Calculated properties

Calculations on Cd3Zn2S4Se [R3m, #160] (-1% uniaxial strain along [11-20]) with DFT (PBEsol) yield a softest optical mode frequency at q = 0 (negative if unstable) of 26.23 cm-1.
With PET-OMAD-S (machine-learned potential), we obtain for Ca3Cd2 [Immm, #71] a softest optical mode frequency at q = 0 (negative if unstable) of 47.85 cm-1.
Calculations on Hf4InGaC2 [P-6m2] with hybrid DFT (HSE06) yield a softest optical mode frequency at q = 0 (negative if unstable) of 50.73 cm-1.
Calculations on CoNiCuAl2 [P3m1, #156] (+4.5% shear strain between [0001] and [1-100]) with hybrid DFT (HSE06) yield a softest optical mode frequency at q = 0 (negative if unstable) of 154.4 cm-1.
With SevenNet-l3i5 (machine-learned potential), we obtain for BeCd3Se2Te2 [Pmm2, #25] a softest optical mode frequency at q = 0 (negative if unstable) of 27.21 cm-1.
With DFT (r2SCAN), we obtain for TlInS [Cmcm, #63] (-2.4% biaxial strain in the (001) plane) a softest optical mode frequency at q = 0 (negative if unstable) of 31.51 cm-1.
With SevenNet-l3i5 (machine-learned potential), we obtain for LaAuOSe [P4/nmm, #129] a softest optical mode frequency at q = 0 (negative if unstable) of -66.64 cm-1.
With r2SCAN+rVV10, we obtain for TiWS2Te2 [P-6m2, #187] (+1% uniaxial strain along [11-20]) a softest optical mode frequency at q = 0 (negative if unstable) of 29.58 cm-1.
With EAM (force field), we obtain for PtAu3 [P4/mmm, #123] a softest optical mode frequency at q = 0 (negative if unstable) of 52.69 cm-1.
With DFT (PBEsol), we obtain for LiCdPTe4 [I-4, #82] (-1.6% uniaxial strain along [110]) a softest optical mode frequency at q = 0 (negative if unstable) of 23.18 cm-1.
Calculations on hydrogen (H) [Pa-3, #205] (at 3 GPa) with PBEsol+D3 yield a softest optical mode frequency at q = 0 (negative if unstable) of 130.2 cm-1.
Calculations on TaNiAl2 [P4/mmm] with PET-OMat-S (machine-learned potential) yield a softest optical mode frequency at q = 0 (negative if unstable) of 127.5 cm-1.
Calculations on SnBr2 [C2/m] (at 4 GPa) with r2SCAN+rVV10 yield a softest optical mode frequency at q = 0 (negative if unstable) of 32.57 cm-1.
With DFT (LDA), we obtain for PdAl2 [Fm-3m, #225] a softest optical mode frequency at q = 0 (negative if unstable) of 247.0 cm-1.
Calculations on InScCu2O2Te2 [P4mm, #99] with hybrid DFT (HSE06) yield a softest optical mode frequency at q = 0 (negative if unstable) of 11.58 cm-1.
With optPBE-vdW, we obtain for titanium orthosilicate (TiSiO4) [P6_3mc, #186] a softest optical mode frequency at q = 0 (negative if unstable) of -56.60 cm-1.
Calculations on KLiMgTe2 [P3m1, #156] with LDA+U yield a softest optical mode frequency at q = 0 (negative if unstable) of 58.12 cm-1, a direction-averaged optical dielectric constant of 5.052, an orientationally averaged refractive index in the long-wavelength limit of 2.248 and an optical anisotropy Δn (n_e − n_o) of -0.061.
Calculations on MgCaO2 [R-3m, #166] with DFT (LDA) yield a softest optical mode frequency at q = 0 (negative if unstable) of 219.8 cm-1, a direction-averaged optical dielectric constant of 3.669, an orientationally averaged refractive index in the long-wavelength limit of 1.915 and an optical anisotropy Δn (n_e − n_o) of -0.004.
Calculations on cadmium cyanamide (CdCN2) [R-3m, #166] with hybrid DFT (HSE06) yield a softest optical mode frequency at q = 0 (negative if unstable) of 184.3 cm-1.
Calculations on CsRb2I3 [P-3m1, #164] with PBEsol0 yield a softest optical mode frequency at q = 0 (negative if unstable) of 36.27 cm-1.
Calculations on Cd3ZnS3Te [P3m1] (-3% biaxial strain in the (0001) plane) with DFT (r2SCAN) yield a softest optical mode frequency at q = 0 (negative if unstable) of 21.19 cm-1.
With DFT (PBEsol), we obtain for YZn2Ge [P4/mmm] (+1.6% biaxial strain in the (001) plane) a softest optical mode frequency at q = 0 (negative if unstable) of 58.18 cm-1.
Calculations on NaCsSeO4 [I-4, #82] with DFT (PBEsol) yield a softest optical mode frequency at q = 0 (negative if unstable) of -25.93 cm-1, a direction-averaged optical dielectric constant of 2.170, an orientationally averaged refractive index in the long-wavelength limit of 1.473 and an optical anisotropy Δn (n_e − n_o) of -0.007.
With PET-OMat-S (machine-learned potential), we obtain for CuGeBi [P3m1, #156] a softest optical mode frequency at q = 0 (negative if unstable) of 66.96 cm-1.